Simulation summary

| Crystal | Symmetry | Functional | Shear modulus G [GPa] | E-modulus [GPa] | Negative ratio of transverse to axial strain | Density [g/cc] | Bulk modulus [GPa] | Universal elastic anisotropy (AU) | experiment |
|---|---|---|---|---|---|---|---|---|---|
| ScMo2O7F | P2/c | DFT-r2SCAN | 53.0 | 138 | 0.30 | 4.25 | 112 | 0.89 | - |
| Fe3Ir4 | I4/mmm | DFT-r2SCAN | 114 | 298 | 0.31 | 16.6 | 253 | 0.95 | - |
| Ca2Pd3AuIn2 | P3m1 | DFT-r2SCAN | 28.2 | 75.5 | 0.34 | 8.19 | 76.0 | 0.18 | - |
| Bi4Te5S | Cm | r²SCAN+rVV10 | 18.1 | 45.1 | 0.24 | 7.44 | 26.8 | 1.7 | - |
| AgFeGe2O6 | C2/c | r²SCAN+U | 49.7 | 130 | 0.31 | 5.56 | 111 | 0.20 | - |
| Nb14VW | P4/mmm | DFT-r2SCAN | 37.4 | 105 | 0.40 | 9.02 | 177 | 1.2 | - |
| CaNi5 | P6/mmm | DFT-r2SCAN | 71.4 | 183 | 0.28 | 6.90 | 138 | 0.12 | density 6.61 g/cm³ (CaCu5 type, calculated from lattice parameters) |
| C18H10Ca2CuO14 | P-1 | r²SCAN+rVV10 | 19.0 | 47.2 | 0.24 | 2.17 | 25.8 | 3.2 | - |